Within MACE-MPA-0 (machine-learned potential), AgCu [R-3m] (-1.5% uniaxial strain along [0001]) is found to have an E_strain of 1.414 meV atom⁻¹ and a uniaxial tensile stress (negative in compression) of -1.970 GPa.